When rhombohedral AlGaIn2O6 (R3) (uniaxial strain ε = -3% along [11-20]) is calculated with GGA-PBEsol, the V/N is 10.5 Å3/atom.
When hexagonal BiInCu4 (P-6m2) (under an applied pressure of 8 GPa) is calculated with GGA-PBE, the near-Fermi-level density of states (DOS, window half-width ≈ 0.2 eV) is 0.320 states/eV per atom.